Calculated properties

A free-standing 1.22 nm thick (100) film of PtAl (P213) (10 atomic layers, both faces Al/Pt-terminated and cut 0.92 Å above the next Al/Pt layer, with 4.2 O atoms/nm² adsorbed in an ordered layer on the top face, 300 K, current along the more conductive in-plane <100> axis) was studied in DFT (r2SCAN) (remark: not checked against measurements), where its ballistic conductance normalised to width equals 3.78 G₀/nm, its ballistic conductance normalised to cross-sectional area equals 0.240 ×10¹⁵ S/m², its ballistic conductance per unit area normalised by its bulk value equals 1.19, its σ/σ_bulk in the constant relaxation time approximation with τ = τ_bulk equals 0.818 and its ballistic conductance relative to the clean film along the same crystal direction equals 0.757. Within PBEsol on rescaled r²SCAN geometries, a free-standing 1.12 nm thick (110) film of Mo3Si (Pm-3n) (13 atomic layers, both faces Si-terminated, 300 K, current along [1-10]) (remark: not checked against measurements) is found to have a ballistic conductance normalised to width of 6.60 G₀/nm, a ballistic conductance normalised to cross-sectional area of 0.458 ×10¹⁵ S/m², a ballistic conductance per unit area normalised by its bulk value of 0.594 and a σ/σ_bulk in the constant relaxation time approximation with τ = τ_bulk of 0.330. Within PBEsol + non-self-consistent spin-orbit coupling on rescaled r²SCAN geometries, a freestanding 0.64 nm thick membrane with (111) surface orientation, made of tantalum monocarbide (Fm-3m) (conduction along [1-21] at 300 K, 5 layers of atoms, each face ending in tantalum) (remark: not checked against measurements) is found to have a ballistic conductance normalised to width of 7.77 G₀/nm, a ballistic conductance normalised to cross-sectional area of 0.939 ×10¹⁵ S/m², a ballistic conductance per unit area normalised by its bulk value of 0.844 and a σ/σ_bulk in the constant relaxation time approximation with τ = τ_bulk of 0.368. A freestanding 2.06 nm thick membrane with (0001) surface orientation, made of Pd2Al3 (P-3m1) ([11-20] transport at 300 K, 20 atomic layers, two Al-terminated surfaces with an as-cut outer Al–Pd interlayer distance of 1.02 Å) was studied in RPBE on rescaled r²SCAN geometries (remark: not checked against measurements), where its width-normalized ballistic conductance at ΔEF = -0.2 eV equals 15.4 G₀/nm, its width-normalized ballistic conductance at ΔEF = -0.1 eV equals 14.0 G₀/nm, its width-normalized ballistic conductance at ΔEF = +0.1 eV equals 13.8 G₀/nm and its width-normalized ballistic conductance at ΔEF = +0.2 eV equals 14.0 G₀/nm. A freestanding 1.9 nm thick membrane with (0001) surface orientation, made of vanadium disilicide (P6222) (9-atomic-layer film with current flowing along [10-10] at 300 K) was studied in RPBE on rescaled r²SCAN geometries (remark: not checked against measurements), where its width-normalized ballistic conductance at ΔEF = -0.2 eV equals 7.74 G₀/nm, its width-normalized ballistic conductance at ΔEF = -0.1 eV equals 6.86 G₀/nm, its width-normalized ballistic conductance at ΔEF = +0.1 eV equals 7.64 G₀/nm and its width-normalized ballistic conductance at ΔEF = +0.2 eV equals 7.43 G₀/nm. A freestanding 1.07 nm thick membrane with (001) surface orientation, made of titanium disilicide (Fddd) (axes chosen so that a < b < c, 5-atomic-layer slab, ordered chlorine overlayer on the upper surface, coverage 5.1 atoms nm⁻², 300 K, current in the [1-10] direction) was studied in RPBE on rescaled r²SCAN geometries (remark: not checked against measurements), where its width-normalized ballistic conductance at ΔEF = -0.2 eV equals 6.18 G₀/nm, its width-normalized ballistic conductance at ΔEF = -0.1 eV equals 5.10 G₀/nm, its width-normalized ballistic conductance at ΔEF = +0.1 eV equals 5.07 G₀/nm and its width-normalized ballistic conductance at ΔEF = +0.2 eV equals 6.05 G₀/nm. A freestanding 1.18 nm thick membrane with (100) surface orientation, made of ScAl (Pm-3m) (conduction along [011] at 300 K, 7 layers of atoms, each face ending in aluminum) was studied in RPBE on rescaled r²SCAN geometries (remark: not checked against measurements), where its ballistic conductance normalised to width equals 6.18 G₀/nm, its ballistic conductance normalised to cross-sectional area equals 0.401 ×10¹⁵ S/m², its ballistic conductance per unit area normalised by its bulk value equals 1.03 and its σ/σ_bulk in the constant relaxation time approximation with τ = τ_bulk equals 1.09. A freestanding 1.32 nm thick membrane with (100) surface orientation, made of tantalum mononitride (Fm-3m) (6-atomic-layer film with current flowing along [011] at 300 K) was studied in PBEsol + non-self-consistent spin-orbit coupling on rescaled r²SCAN geometries (remark: not checked against measurements), where its width-normalized ballistic conductance at ΔEF = -0.2 eV equals 21.1 G₀/nm, its width-normalized ballistic conductance at ΔEF = -0.1 eV equals 21.2 G₀/nm, its width-normalized ballistic conductance at ΔEF = +0.1 eV equals 20.3 G₀/nm and its width-normalized ballistic conductance at ΔEF = +0.2 eV equals 20.2 G₀/nm. Within PBEsol on rescaled r²SCAN geometries, a freestanding 2.9 nm thick membrane with (110) surface orientation, made of molybdenum (Im-3m) (slab of 13 atomic layers, ordered F adlayer (7.1 atoms/nm²) on the top surface, 300 K, transport along [001]) (remark: not checked against measurements) is found to have a ballistic conductance normalised to width of 40.6 G₀/nm, a ballistic conductance normalised to cross-sectional area of 1.09 ×10¹⁵ S/m², a ballistic conductance per unit area normalised by its bulk value of 0.833, a σ/σ_bulk in the constant relaxation time approximation with τ = τ_bulk of 0.687 and a ballistic conductance relative to the clean film along the same crystal direction of 0.817. Within PBEsol + non-self-consistent spin-orbit coupling on rescaled r²SCAN geometries, a free-standing 1.95 nm thick (100) film of OsAl (Pm-3m) (13 atomic layers, both faces Al-terminated, 300 K, current along [011]) (remark: not checked against measurements) is found to have a ballistic conductance normalised to width of 24.2 G₀/nm, a ballistic conductance normalised to cross-sectional area of 0.962 ×10¹⁵ S/m², a ballistic conductance per unit area normalised by its bulk value of 0.769 and a σ/σ_bulk in the constant relaxation time approximation with τ = τ_bulk of 0.722. Within PBEsol + non-self-consistent spin-orbit coupling on rescaled r²SCAN geometries, a freestanding 3.12 nm thick membrane with (001) surface orientation, made of tungsten disilicide (I4/mmm) ([010] transport at 300 K, 24 atomic layers, two Si-terminated surfaces with an as-cut outer Si–W interlayer distance of 1.29 Å) (remark: not checked against measurements) is found to have a ballistic conductance normalised to width of 8.44 G₀/nm, a ballistic conductance normalised to cross-sectional area of 0.210 ×10¹⁵ S/m², a ballistic conductance per unit area normalised by its bulk value of 1.60 and a σ/σ_bulk in the constant relaxation time approximation with τ = τ_bulk of 1.10. A free-standing 0.36 nm thick (110) film of Al2Sc (Fd-3m) (3 atomic layers, both faces Al-terminated, 300 K, current along [001]) was studied in RPBE on rescaled r²SCAN geometries (remark: not checked against measurements), where its width-normalized ballistic conductance at ΔEF = -0.2 eV equals 2.97 G₀/nm, its width-normalized ballistic conductance at ΔEF = -0.1 eV equals 2.85 G₀/nm, its width-normalized ballistic conductance at ΔEF = +0.1 eV equals 2.67 G₀/nm and its width-normalized ballistic conductance at ΔEF = +0.2 eV equals 2.75 G₀/nm. Within RPBE on rescaled r²SCAN geometries, a free-standing 1.09 nm thick (112) film of NbP (I41md) (10 atomic layers, unlike faces with the top one Nb-terminated, with 3.4 H atoms/nm² adsorbed in an ordered layer on the top face, 300 K, current along [11-1]) (remark: not checked against measurements; functionals differ widely on its moments) is found to have a ballistic conductance normalised to width of 2.40 G₀/nm, a ballistic conductance normalised to cross-sectional area of 0.169 ×10¹⁵ S/m², a ballistic conductance per unit area normalised by its bulk value of 4.60, a σ/σ_bulk in the constant relaxation time approximation with τ = τ_bulk of 2.57, a majority-spin fraction of the ballistic conductance of 56 % and a ballistic conductance relative to the clean film along the same crystal direction of 1.05. Within DFT-PBEsol, a freestanding 1.1 nm thick membrane with (110) surface orientation, made of nickel (Fm-3m) (9-atomic-layer film with current flowing along [001] at 300 K) (remark: not checked against measurements) is found to have a width-normalized ballistic conductance at ΔEF = -0.2 eV of 16.4 G₀/nm, a width-normalized ballistic conductance at ΔEF = -0.1 eV of 17.8 G₀/nm, a width-normalized ballistic conductance at ΔEF = +0.1 eV of 20.2 G₀/nm and a width-normalized ballistic conductance at ΔEF = +0.2 eV of 17.9 G₀/nm. A freestanding 1.06 nm thick membrane with (100) surface orientation, made of titanium mononitride (Fm-3m) (slab of 5 atomic layers, ordered O adlayer (5.6 atoms/nm²) on the top surface, 300 K, transport along [011]) was studied in RPBE on rescaled r²SCAN geometries (remark: not checked against measurements; partly reconstructed from the ideal cut), where its ballistic conductance normalised to width equals 12.9 G₀/nm, its ballistic conductance normalised to cross-sectional area equals 0.933 ×10¹⁵ S/m², its ballistic conductance per unit area normalised by its bulk value equals 0.759, its σ/σ_bulk in the constant relaxation time approximation with τ = τ_bulk equals 0.643 and its ballistic conductance relative to the clean film along the same crystal direction equals 0.740. Within PBEsol on rescaled r²SCAN geometries, a free-standing 3.12 nm thick (111) film of AuAl2 (Fm-3m) (27 atomic layers, both faces Al-terminated and cut 0.87 Å above the next Au layer, 300 K, current along [1-21]) (remark: not checked against measurements) is found to have a width-normalized ballistic conductance at ΔEF = -0.2 eV of 24.1 G₀/nm, a width-normalized ballistic conductance at ΔEF = -0.1 eV of 23.1 G₀/nm, a width-normalized ballistic conductance at ΔEF = +0.1 eV of 23.0 G₀/nm and a width-normalized ballistic conductance at ΔEF = +0.2 eV of 22.5 G₀/nm. Within PBEsol on rescaled r²SCAN geometries, a freestanding 1.11 nm thick membrane with (001) surface orientation, made of nickel monosilicide (Pnma) (16 atomic planes, both sides ending in Si 0.59 Å above the adjacent Ni plane as cut, ordered N overlayer adsorbed on the upper side at 5.9 atoms nm⁻², current in the [100] direction at 300 K) (remark: not checked against measurements) is found to have a width-normalized ballistic conductance at ΔEF = -0.2 eV of 5.68 G₀/nm, a width-normalized ballistic conductance at ΔEF = -0.1 eV of 5.99 G₀/nm, a width-normalized ballistic conductance at ΔEF = +0.1 eV of 6.48 G₀/nm and a width-normalized ballistic conductance at ΔEF = +0.2 eV of 7.13 G₀/nm. Within RPBE on rescaled r²SCAN geometries, a freestanding 1.25 nm thick membrane with (110) surface orientation, made of osmium monosilicide (Pm-3m) (6-atomic-layer film with current flowing along [001] at 300 K) (remark: not checked against measurements) is found to have a ballistic conductance normalised to width of 10.7 G₀/nm, a ballistic conductance normalised to cross-sectional area of 0.658 ×10¹⁵ S/m², a ballistic conductance per unit area normalised by its bulk value of 1.44 and a σ/σ_bulk in the constant relaxation time approximation with τ = τ_bulk of 0.874. Within DFT-PBEsol, a freestanding 2.98 nm thick membrane with (10-10) surface orientation, made of cobalt (P63/mmc) (28 atomic planes, top and bottom Co-terminated and truncated 0.71 Å above the next plane, [0001] transport at 300 K) (remark: not checked against measurements; a lower magnetic state may have been missed) is found to have a ballistic conductance normalised to width of 42.5 G₀/nm, a ballistic conductance normalised to cross-sectional area of 1.11 ×10¹⁵ S/m², a ballistic conductance per unit area normalised by its bulk value of 0.799, a σ/σ_bulk in the constant relaxation time approximation with τ = τ_bulk of 0.677 and a majority-spin fraction of the ballistic conductance of 31 %. A freestanding 1.19 nm thick membrane with (111) surface orientation, made of gold (Fm-3m) (slab of 5 atomic layers, ordered F adlayer (6.8 atoms/nm²) on the top surface, 300 K, transport along [10-1]) was studied in PBEsol + non-self-consistent spin-orbit coupling on rescaled r²SCAN geometries (remark: not checked against measurements), where its ballistic conductance normalised to width equals 9.52 G₀/nm, its ballistic conductance normalised to cross-sectional area equals 0.626 ×10¹⁵ S/m², its ballistic conductance per unit area normalised by its bulk value equals 0.683, its σ/σ_bulk in the constant relaxation time approximation with τ = τ_bulk equals 0.522 and its ballistic conductance relative to the clean film along the same crystal direction equals 0.664. Within PBEsol on rescaled r²SCAN geometries, a freestanding 1.17 nm thick membrane with (01-11) surface orientation, made of ditantalum nitride (P-3m1) ([2-1-10] transport at 300 K, 15 atomic layers, two Ta-terminated surfaces with an as-cut outer Ta–N interlayer distance of 0.18 Å) (remark: not checked against measurements) is found to have a ballistic conductance normalised to width of 9.94 G₀/nm, a ballistic conductance normalised to cross-sectional area of 0.661 ×10¹⁵ S/m², a ballistic conductance per unit area normalised by its bulk value of 0.956 and a σ/σ_bulk in the constant relaxation time approximation with τ = τ_bulk of 0.661. A free-standing 1.17 nm thick (001) film of MoSi2 (I4/mmm) (9 atomic layers, both faces Si-terminated and cut 1.29 Å above the next Mo layer, with 9.7 N atoms/nm² adsorbed in an ordered layer on the top face, 300 K, current along [010]) was studied in DFT (r2SCAN) (remark: not checked against measurements), where its ballistic conductance normalised to width equals 4.88 G₀/nm, its ballistic conductance normalised to cross-sectional area equals 0.323 ×10¹⁵ S/m², its ballistic conductance per unit area normalised by its bulk value equals 2.98, its σ/σ_bulk in the constant relaxation time approximation with τ = τ_bulk equals 1.88 and its ballistic conductance relative to the clean film along the same crystal direction equals 1.44. A freestanding 0.71 nm thick membrane with (0001) surface orientation, made of tungsten carbide (P-6m2) (thickness 5 atomic layers, two W-terminated surfaces, plus an ordered top-side F adlayer, areal density 6.8 at./nm², T = 300 K, I ∥ [11-20]) was studied in DFT (r2SCAN) (remark: not checked against measurements), where its ballistic conductance normalised to width equals 4.82 G₀/nm, its ballistic conductance normalised to cross-sectional area equals 0.526 ×10¹⁵ S/m², its ballistic conductance per unit area normalised by its bulk value equals 1.99, its σ/σ_bulk in the constant relaxation time approximation with τ = τ_bulk equals 1.36 and its ballistic conductance relative to the clean film along the same crystal direction equals 1.02. Within DFT (r2SCAN), a freestanding 1.83 nm thick membrane with (101) surface orientation, made of titanium trialuminide (I4/mmm) (D0₂₂ structure, 21 atomic layers, Al-terminated on both faces with the cut 0.87 Å above the next Al layer, 300 K, current along [1-1-1]) (remark: not checked against measurements) is found to have a ballistic conductance normalised to width of 9.36 G₀/nm, a ballistic conductance normalised to cross-sectional area of 0.396 ×10¹⁵ S/m², a ballistic conductance per unit area normalised by its bulk value of 0.768 and a σ/σ_bulk in the constant relaxation time approximation with τ = τ_bulk of 0.605. Within PBEsol + non-self-consistent spin-orbit coupling on rescaled r²SCAN geometries, a free-standing 2.25 nm thick (100) film of HfN (Fm-3m) (10 atomic layers, 300 K, current along [011]) (remark: not checked against measurements) is found to have a ballistic conductance normalised to width of 29.7 G₀/nm, a ballistic conductance normalised to cross-sectional area of 1.03 ×10¹⁵ S/m², a ballistic conductance per unit area normalised by its bulk value of 0.895 and a σ/σ_bulk in the constant relaxation time approximation with τ = τ_bulk of 0.790. Within DFT (r2SCAN), a freestanding 1.73 nm thick membrane with (010) surface orientation, made of zirconium disilicide (Cmcm) ([100] transport at 300 K, 11 atomic layers, two Si-terminated surfaces with an as-cut outer Si–Zr interlayer distance of 2.14 Å) (remark: not checked against measurements) is found to have a ballistic conductance normalised to width of 12.0 G₀/nm, a ballistic conductance normalised to cross-sectional area of 0.534 ×10¹⁵ S/m², a ballistic conductance per unit area normalised by its bulk value of 1.61 and a σ/σ_bulk in the constant relaxation time approximation with τ = τ_bulk of 1.32. Within RPBE on rescaled r²SCAN geometries, a freestanding 0.71 nm thick membrane with (001) surface orientation, made of Os2Al3 (I4/mmm) ([110] transport at 300 K, 5 atomic layers, two Al-terminated surfaces with an as-cut outer Al–Os interlayer distance of 1.26 Å) (remark: not checked against measurements) is found to have a width-normalized ballistic conductance at ΔEF = -0.2 eV of 6.54 G₀/nm, a width-normalized ballistic conductance at ΔEF = -0.1 eV of 5.03 G₀/nm, a width-normalized ballistic conductance at ΔEF = +0.1 eV of 3.97 G₀/nm and a width-normalized ballistic conductance at ΔEF = +0.2 eV of 3.72 G₀/nm. Within PBEsol on rescaled r²SCAN geometries, a freestanding 4.02 nm thick membrane with (0001) surface orientation, made of rhenium (P63/mmc) (18-atomic-layer film with current flowing along [1-100] at 300 K) (remark: not checked against measurements; a lower magnetic state may have been missed) is found to have a width-normalized ballistic conductance at ΔEF = -0.2 eV of 64.1 G₀/nm, a width-normalized ballistic conductance at ΔEF = -0.1 eV of 58.6 G₀/nm, a width-normalized ballistic conductance at ΔEF = +0.1 eV of 52.7 G₀/nm and a width-normalized ballistic conductance at ΔEF = +0.2 eV of 53.5 G₀/nm. A free-standing 1.45 nm thick (010) film of PtSi (Pnma) (8 atomic layers, 300 K, current along [100]) was studied in PBEsol on rescaled r²SCAN geometries (remark: not checked against measurements), where its width-normalized ballistic conductance at ΔEF = -0.2 eV equals 7.60 G₀/nm, its width-normalized ballistic conductance at ΔEF = -0.1 eV equals 7.67 G₀/nm, its width-normalized ballistic conductance at ΔEF = +0.1 eV equals 7.91 G₀/nm and its width-normalized ballistic conductance at ΔEF = +0.2 eV equals 6.90 G₀/nm.